Q: What does r2SCAN with a full core hole give for an O atom (neighbours Ga at 1.81 Å (which has 5 O), Zn at 1.92 Å (4 O), Zn at 1.93 Å (4 O); 3.36 Å from the defect) at an O vacancy (charge 0; the missing O was bonded to 2 In and 1 Ga; nearest metals Ga at 1.2 Å, In at 1.8 Å, In at 2.6 Å, Ga at 3.3 Å and Zn at 3.6 Å) in low-density amorphous InGaZnO$_4$ (5.53 g/cm³) (smeared by 1 eV, energy axis anchored to the peak position measured for ZnO) (remark: such values missed their lab check; a learned potential made the glass)?
A: The O K-edge onset energy (σ = 0.25 Mb) is 532.77 eV, the centroid energy of the O K-edge absorption spectrum between 528 and 548 eV is 538.65 eV, the E$_{peak}$ (O K-edge XAS, peak 1 of 2) is 535.1 eV and the O K-edge XAS peak position (peak 2 of 2) is 537.6 eV.

Task: estimate the LAK with a full core hole on r2SCAN geometries result for an O atom (neighbours Ga at 1.85 Å (which has 4 O), Ga at 1.92 Å (4 O), Zn at 1.96 Å (4 O); 2.76 Å from the defect) at an O vacancy (charge 0; the missing O was bonded to 2 Ga and 1 Zn; nearest metals Zn at 1.5 Å, Ga at 1.9 Å, Ga at 2.4 Å, Zn at 3.2 Å and Zn at 3.4 Å) in amorphous gallium zinc oxide with an atomic Ga:Zn ratio of 1:2 (smeared by 1 eV, energy axis anchored to the peak position measured for ZnO) (remark: such values missed their lab check; a learned potential made the glass).
Answer: O K-edge onset energy (σ = 0.25 Mb) 532.21 eV, centroid energy of the O K-edge absorption spectrum between 528 and 548 eV 538.52 eV, E$_{peak}$ (O K-edge XAS, peak 1 of 3) 534.2 eV, O K-edge XAS peak position (peak 2 of 3) 537.0 eV and O K-edge XANES peak position (peak 3 of 3) 542.1 eV

Task: estimate the LAK with a full core hole on r2SCAN geometries result for an O atom (neighbours Ga at 1.81 Å (which has 4 O), In at 2.11 Å (5 O), In at 2.16 Å (6 O)) in amorphous In-Ga-Zn oxide (In:Ga:Zn = 3:2:1) (defect-free, quenched sample 3, 1 eV broadening, energy scale calibrated to ZnO's measured peak) (remark: such values missed their lab check; a learned potential made the glass).
Answer: O K-edge onset energy (σ = 0.25 Mb) 531.95 eV, centroid energy of the O K-edge absorption spectrum between 528 and 548 eV 538.32 eV, E$_{peak}$ (O K-edge XAS, peak 1 of 3) 534.0 eV, O K-edge XAS peak position (peak 2 of 3) 537.5 eV and O K-edge XANES peak position (peak 3 of 3) 539.4 eV

Task: estimate the r2SCAN with a full core hole result for an O atom (neighbours Ga at 1.83 Å (which has 4 O), Ga at 1.86 Å (4 O), In at 2.27 Å (5 O); 3.31 Å from the defect) at an O vacancy (charge 0; the missing O was bonded to 3 Ga; nearest metals Ga at 1.7 Å, Ga at 2.2 Å, Ga at 2.2 Å, Ga at 3.4 Å and Ga at 3.5 Å) in amorphous indium gallium oxide with an atomic In:Ga ratio of 1:5 (smeared by 1 eV, energy axis anchored to the peak position measured for ZnO) (remark: such values missed their lab check; a learned potential made the glass; includes a lasting rearrangement of the glass).
Answer: O K-edge onset energy (σ = 0.25 Mb) 532.44 eV, centroid energy of the O K-edge absorption spectrum between 528 and 548 eV 538.60 eV, E$_{peak}$ (O K-edge XAS, peak 1 of 4) 534.1 eV, O K-edge XAS peak position (peak 2 of 4) 536.4 eV, O K-edge XANES peak position (peak 3 of 4) 540.0 eV and O K-edge NEXAFS peak position (4th of 4) 545.0 eV

Task: estimate the r2SCAN with half a core hole result for an O atom (neighbours Ga at 1.99 Å (which has 5 O), Zn at 2.00 Å (6 O), Zn at 2.04 Å (4 O), Ga at 2.05 Å (5 O)) in amorphous gallium zinc oxide with an atomic Ga:Zn ratio of 1:1 (quenched structure 4, no defects, broadening of 1 eV, energy axis shifted so the ZnO peak matches experiment) (remark: such values missed their lab check; a learned potential made the glass).
Answer: O K-edge onset energy (σ = 0.25 Mb) 532.03 eV, centroid energy of the O K-edge absorption spectrum between 528 and 548 eV 539.28 eV, E$_{peak}$ (O K-edge XAS, peak 1 of 2) 533.9 eV and O K-edge XAS peak position (peak 2 of 2) 540.6 eV

Task: estimate the r2SCAN with a full core hole result for the mean spectrum of 8 random O atoms in amorphous indium zinc oxide with an atomic In:Zn ratio of 1:5 (quenched structure 3, no defects, broadening of 1 eV, energy axis shifted so the ZnO peak matches experiment) (remark: such values missed their lab check; a learned potential made the glass).
Answer: O K-edge onset energy (σ = 0.25 Mb) 531.89 eV, centroid energy of the O K-edge absorption spectrum between 528 and 548 eV 538.61 eV, E$_{peak}$ (O K-edge XAS, peak 1 of 2) 533.9 eV and O K-edge XAS peak position (peak 2 of 2) 537.3 eV

Task: estimate the r2SCAN with half a core hole result for an O atom (of a hydroxyl; neighbours In at 2.10 Å (which has 6 O), In at 2.12 Å (6 O); H at 0.982 Å; 0.98 Å from the defect) at interstitial H (charge +1; as a hydroxyl; nearest metals In at 2.5 Å, In at 2.5 Å, In at 2.6 Å, In at 2.9 Å and Ga at 3.0 Å) in amorphous indium gallium oxide with an atomic In:Ga ratio of 2:1 (smeared by 1 eV, energy axis anchored to the peak position measured for ZnO) (remark: such values missed their lab check; a learned potential made the glass).
Answer: O K-edge onset energy (σ = 0.25 Mb) 533.07 eV, centroid energy of the O K-edge absorption spectrum between 528 and 548 eV 540.10 eV, E$_{peak}$ (O K-edge XAS, peak 1 of 4) 534.5 eV, O K-edge XAS peak position (peak 2 of 4) 539.3 eV, O K-edge XANES peak position (peak 3 of 4) 541.7 eV and O K-edge NEXAFS peak position (4th of 4) 546.2 eV

Q: What does LAK with a full core hole on r2SCAN geometries give for an O atom (neighbours Ga at 1.86 Å (which has 5 O), Ga at 1.90 Å (4 O), Zn at 2.04 Å (4 O), Zn at 2.17 Å (4 O)) in amorphous gallium zinc oxide with an atomic Ga:Zn ratio of 1:5 (quenched structure 6, no defects, broadening of 1 eV, energy axis shifted so the ZnO peak matches experiment) (remark: such values missed their lab check; a learned potential made the glass)?
A: The O K-edge onset energy (σ = 0.25 Mb) is 532.79 eV, the centroid energy of the O K-edge absorption spectrum between 528 and 548 eV is 538.73 eV, the E$_{peak}$ (O K-edge XAS, peak 1 of 3) is 535.0 eV, the O K-edge XAS peak position (peak 2 of 3) is 540.2 eV and the O K-edge XANES peak position (peak 3 of 3) is 542.4 eV.

Q: What does r2SCAN with half a core hole give for an O atom (of a hydroxyl; neighbours Ga at 2.12 Å (which has 5 O), In at 2.19 Å (6 O), In at 2.29 Å (6 O); H at 0.986 Å; 0.99 Å from the defect) at interstitial H (charge +1; as a hydroxyl; nearest metals Ga at 2.7 Å, Ga at 2.7 Å, In at 2.8 Å, In at 2.8 Å and In at 3.0 Å) in a-InGaZnO (In:Ga:Zn = 4:1:1) (smeared by 1 eV, energy axis anchored to the peak position measured for ZnO) (remark: such values missed their lab check; a learned potential made the glass)?
A: The O K-edge onset energy (σ = 0.25 Mb) is 533.29 eV, the centroid energy of the O K-edge absorption spectrum between 528 and 548 eV is 540.24 eV, the E$_{peak}$ (O K-edge XAS, peak 1 of 3) is 534.8 eV, the O K-edge XAS peak position (peak 2 of 3) is 539.8 eV and the O K-edge XANES peak position (peak 3 of 3) is 541.8 eV.

Task: estimate the LAK with a full core hole on r2SCAN geometries result for an O atom (neighbours Ga at 1.87 Å (which has 4 O), Ga at 1.93 Å (4 O), Ga at 1.94 Å (5 O); 2.69 Å from the defect) at an O vacancy (charge +2; the missing O was bonded to 1 In, 2 Ga and 1 Zn; nearest metals Zn at 2.2 Å, Ga at 2.3 Å, Ga at 2.3 Å, In at 2.5 Å and Ga at 3.3 Å) in a-InGaZnO (In:Ga:Zn = 2:3:1) (smeared by 1 eV, energy axis anchored to the peak position measured for ZnO) (remark: such values missed their lab check; a learned potential made the glass; includes a lasting rearrangement of the glass).
Answer: O K-edge onset energy (σ = 0.25 Mb) 532.66 eV, centroid energy of the O K-edge absorption spectrum between 528 and 548 eV 538.85 eV, E$_{peak}$ (O K-edge XAS, peak 1 of 3) 535.3 eV, O K-edge XAS peak position (peak 2 of 3) 538.7 eV and O K-edge XANES peak position (peak 3 of 3) 546.2 eV

Task: estimate the r2SCAN with a full core hole result for an O atom (neighbours Ga at 1.81 Å (which has 4 O), Ga at 1.86 Å (5 O), Ga at 2.15 Å (5 O)) in a-Ga$_2$O$_3$ (quenched structure 6, no defects, broadening of 1 eV, energy axis shifted so the ZnO peak matches experiment) (remark: such values missed their lab check; a learned potential made the glass).
Answer: O K-edge onset energy (σ = 0.25 Mb) 532.40 eV, centroid energy of the O K-edge absorption spectrum between 528 and 548 eV 538.88 eV, E$_{peak}$ (O K-edge XAS, peak 1 of 4) 534.0 eV, O K-edge XAS peak position (peak 2 of 4) 538.2 eV, O K-edge XANES peak position (peak 3 of 4) 540.0 eV and O K-edge NEXAFS peak position (4th of 4) 546.3 eV

Q: What does LAK with a full core hole on r2SCAN geometries give for an O atom (of a hydroxyl; neighbours Ga at 1.90 Å (which has 4 O), Ga at 1.90 Å (4 O); H at 0.969 Å; 0.97 Å from the defect) at interstitial H (charge +1; as a hydroxyl; nearest metals Ga at 2.5 Å, Ga at 2.5 Å, Ga at 2.8 Å, Zn at 3.1 Å and Zn at 3.3 Å) in amorphous gallium zinc oxide with an atomic Ga:Zn ratio of 5:1 (smeared by 1 eV, energy axis anchored to the peak position measured for ZnO) (remark: such values missed their lab check; a learned potential made the glass)?
A: The O K-edge onset energy (σ = 0.25 Mb) is 534.63 eV, the centroid energy of the O K-edge absorption spectrum between 528 and 548 eV is 539.61 eV, the E$_{peak}$ (O K-edge XAS, peak 1 of 2) is 536.2 eV and the O K-edge XAS peak position (peak 2 of 2) is 539.5 eV.

Task: estimate the r2SCAN with half a core hole result for an O atom (neighbours Ga at 1.87 Å (which has 4 O), Zn at 1.96 Å (4 O), In at 2.21 Å (6 O), In at 2.59 Å (6 O)) in amorphous In-Ga-Zn oxide (In:Ga:Zn = 2:1:1) (defect-free, quenched sample 7, 1 eV broadening, energy scale calibrated to ZnO's measured peak) (remark: such values missed their lab check; a learned potential made the glass).
Answer: O K-edge onset energy (σ = 0.25 Mb) 531.99 eV, centroid energy of the O K-edge absorption spectrum between 528 and 548 eV 538.65 eV, E$_{peak}$ (O K-edge XAS, peak 1 of 4) 534.1 eV, O K-edge XAS peak position (peak 2 of 4) 536.7 eV, O K-edge XANES peak position (peak 3 of 4) 538.4 eV and O K-edge NEXAFS peak position (4th of 4) 547.0 eV

Task: estimate the r2SCAN with half a core hole result for an O atom (neighbours Ga at 1.89 Å (which has 5 O), Ga at 1.89 Å (5 O), Zn at 1.98 Å (4 O)) in a-InGaZnO (In:Ga:Zn = 1:2:1) (quenched structure 8, no defects, broadening of 1 eV, energy axis shifted so the ZnO peak matches experiment) (remark: such values missed their lab check; a learned potential made the glass).
Answer: O K-edge onset energy (σ = 0.25 Mb) 532.64 eV, centroid energy of the O K-edge absorption spectrum between 528 and 548 eV 538.85 eV, E$_{peak}$ (O K-edge XAS, peak 1 of 2) 535.5 eV and O K-edge XAS peak position (peak 2 of 2) 539.2 eV

Q: What does r2SCAN with half a core hole give for an O atom (neighbours Ga at 1.80 Å (which has 4 O), Ga at 1.85 Å (4 O), Ga at 1.93 Å (5 O)) in a-InGaZnO (In:Ga:Zn = 1:4:1) (quenched structure 7, no defects, broadening of 1 eV, energy axis shifted so the ZnO peak matches experiment) (remark: such values missed their lab check; a learned potential made the glass)?
A: The O K-edge onset energy (σ = 0.25 Mb) is 533.54 eV, the centroid energy of the O K-edge absorption spectrum between 528 and 548 eV is 539.42 eV, the E$_{peak}$ (O K-edge XAS, peak 1 of 3) is 536.9 eV, the O K-edge XAS peak position (peak 2 of 3) is 540.5 eV and the O K-edge XANES peak position (peak 3 of 3) is 543.6 eV.

Task: estimate the r2SCAN with a full core hole result for an O atom (neighbours Zn at 2.18 Å (which has 4 O), In at 2.21 Å (6 O), In at 2.23 Å (5 O), In at 2.28 Å (6 O)) in amorphous indium zinc oxide with an atomic In:Zn ratio of 2:1 (quenched structure 5, no defects, broadening of 1 eV, energy axis shifted so the ZnO peak matches experiment) (remark: such values missed their lab check; a learned potential made the glass).
Answer: O K-edge onset energy (σ = 0.25 Mb) 531.17 eV, centroid energy of the O K-edge absorption spectrum between 528 and 548 eV 538.19 eV, E$_{peak}$ (O K-edge XAS, peak 1 of 3) 533.0 eV, O K-edge XAS peak position (peak 2 of 3) 538.1 eV and O K-edge XANES peak position (peak 3 of 3) 543.6 eV

Task: estimate the r2SCAN with a full core hole result for an O atom (neighbours In at 2.09 Å (which has 4 O), In at 2.22 Å (6 O), In at 2.24 Å (6 O), In at 2.45 Å (6 O)) in a-In$_2$O$_3$ (quenched structure 7, no defects, broadening of 1 eV, energy axis shifted so the ZnO peak matches experiment) (remark: such values missed their lab check; a learned potential made the glass).
Answer: O K-edge onset energy (σ = 0.25 Mb) 531.32 eV, centroid energy of the O K-edge absorption spectrum between 528 and 548 eV 537.89 eV, E$_{peak}$ (O K-edge XAS, peak 1 of 2) 533.6 eV and O K-edge XAS peak position (peak 2 of 2) 538.4 eV

Task: estimate the r2SCAN with half a core hole result for an O atom (neighbours In at 2.08 Å (which has 5 O), In at 2.12 Å (5 O), In at 2.15 Å (6 O); 3.88 Å from the defect) at an O vacancy (charge 0; the missing O was bonded to 3 In; nearest metals In at 1.6 Å, In at 1.7 Å, In at 2.0 Å and In at 3.8 Å) in amorphous In-Zn oxide (In:Zn = 5:1) (1 eV broadening, energy scale calibrated to ZnO's measured peak) (remark: such values missed their lab check; a learned potential made the glass).
Answer: O K-edge onset energy (σ = 0.25 Mb) 530.85 eV, centroid energy of the O K-edge absorption spectrum between 528 and 548 eV 538.65 eV, E$_{peak}$ (O K-edge XAS, peak 1 of 4) 534.8 eV, O K-edge XAS peak position (peak 2 of 4) 536.9 eV, O K-edge XANES peak position (peak 3 of 4) 539.2 eV and O K-edge NEXAFS peak position (4th of 4) 543.6 eV

Q: What does LAK with a full core hole on r2SCAN geometries give for an O atom (neighbours Zn at 1.97 Å (which has 4 O), Zn at 1.99 Å (4 O), In at 2.07 Å (5 O), In at 2.20 Å (6 O)) in a-InGaZnO (In:Ga:Zn = 5:1:3) (quenched structure 6, no defects, broadening of 1 eV, energy axis shifted so the ZnO peak matches experiment) (remark: such values missed their lab check; a learned potential made the glass)?
A: The O K-edge onset energy (σ = 0.25 Mb) is 532.04 eV, the centroid energy of the O K-edge absorption spectrum between 528 and 548 eV is 538.36 eV, the E$_{peak}$ (O K-edge XAS, peak 1 of 2) is 535.3 eV and the O K-edge XAS peak position (peak 2 of 2) is 537.7 eV.

Task: estimate the r2SCAN with a full core hole result for an O atom (neighbours In at 2.04 Å (which has 5 O), Zn at 2.06 Å (5 O), Zn at 2.12 Å (4 O), In at 2.13 Å (5 O)) in amorphous In-Zn oxide (In:Zn = 1:2) (defect-free, quenched sample 2, 1 eV broadening, energy scale calibrated to ZnO's measured peak) (remark: such values missed their lab check; a learned potential made the glass).
Answer: O K-edge onset energy (σ = 0.25 Mb) 531.77 eV, centroid energy of the O K-edge absorption spectrum between 528 and 548 eV 538.49 eV, E$_{peak}$ (O K-edge XAS, peak 1 of 5) 533.4 eV, O K-edge XAS peak position (peak 2 of 5) 535.2 eV, O K-edge XANES peak position (peak 3 of 5) 537.3 eV and O K-edge NEXAFS peak position (4th of 5) 542.6 eV

Task: estimate the r2SCAN with a full core hole result for an O atom (neighbours Ga at 1.86 Å (which has 4 O), Ga at 1.89 Å (5 O), In at 2.10 Å (5 O); 2.72 Å from the defect) at an O vacancy (charge 0; the missing O was bonded to 2 Ga; nearest metals Ga at 1.6 Å, Ga at 1.7 Å, Ga at 2.6 Å, In at 3.3 Å and In at 3.5 Å) in amorphous indium gallium oxide with an atomic In:Ga ratio of 1:2 (smeared by 1 eV, energy axis anchored to the peak position measured for ZnO) (remark: such values missed their lab check; a learned potential made the glass).
Answer: O K-edge onset energy (σ = 0.25 Mb) 532.44 eV, centroid energy of the O K-edge absorption spectrum between 528 and 548 eV 538.92 eV, E$_{peak}$ (O K-edge XAS, peak 1 of 3) 534.3 eV, O K-edge XAS peak position (peak 2 of 3) 538.8 eV and O K-edge XANES peak position (peak 3 of 3) 546.5 eV

Q: What does LAK with a full core hole on r2SCAN geometries give for an O atom (neighbours Ga at 1.86 Å (which has 4 O), Zn at 1.98 Å (4 O), Zn at 2.00 Å (5 O)) in amorphous gallium zinc oxide with an atomic Ga:Zn ratio of 2:1 (quenched structure 3, no defects, broadening of 1 eV, energy axis shifted so the ZnO peak matches experiment) (remark: such values missed their lab check; a learned potential made the glass)?
A: The O K-edge onset energy (σ = 0.25 Mb) is 531.76 eV, the centroid energy of the O K-edge absorption spectrum between 528 and 548 eV is 538.56 eV, the E$_{peak}$ (O K-edge XAS, peak 1 of 4) is 533.5 eV, the O K-edge XAS peak position (peak 2 of 4) is 536.0 eV, the O K-edge XANES peak position (peak 3 of 4) is 538.5 eV and the O K-edge NEXAFS peak position (4th of 4) is 543.7 eV.

Task: estimate the r2SCAN with a full core hole result for an O atom (neighbours Zn at 1.85 Å (which has 3 O), Zn at 2.01 Å (4 O), Zn at 2.07 Å (4 O), In at 2.09 Å (5 O); 3.67 Å from the defect) at an O vacancy (charge +2; the missing O was bonded to 1 In and 2 Zn; nearest metals Zn at 2.0 Å, In at 2.1 Å, Zn at 2.4 Å, Zn at 3.4 Å and Zn at 3.4 Å) in amorphous indium zinc oxide with an atomic In:Zn ratio of 1:1 (smeared by 1 eV, energy axis anchored to the peak position measured for ZnO) (remark: such values missed their lab check; a learned potential made the glass; includes a lasting rearrangement of the glass).
Answer: O K-edge onset energy (σ = 0.25 Mb) 531.72 eV, centroid energy of the O K-edge absorption spectrum between 528 and 548 eV 538.74 eV, E$_{peak}$ (O K-edge XAS, peak 1 of 4) 533.0 eV, O K-edge XAS peak position (peak 2 of 4) 536.5 eV, O K-edge XANES peak position (peak 3 of 4) 543.6 eV and O K-edge NEXAFS peak position (4th of 4) 545.7 eV

Q: What does r2SCAN with a full core hole give for an O atom (neighbours Ga at 1.88 Å (which has 4 O), Ga at 2.00 Å (4 O), Zn at 2.12 Å (5 O), In at 2.29 Å (5 O)) in a-InGaZnO (In:Ga:Zn = 1:3:2) (quenched structure 6, no defects, broadening of 1 eV, energy axis shifted so the ZnO peak matches experiment) (remark: such values missed their lab check; a learned potential made the glass)?
A: The O K-edge onset energy (σ = 0.25 Mb) is 532.56 eV, the centroid energy of the O K-edge absorption spectrum between 528 and 548 eV is 538.34 eV, the E$_{peak}$ (O K-edge XAS, peak 1 of 2) is 536.3 eV and the O K-edge XAS peak position (peak 2 of 2) is 539.0 eV.